Task: estimate the r²SCAN result for Cr12P7 (space group No. 174).
Answer: DOS at the Fermi level 0.45 per eV per atom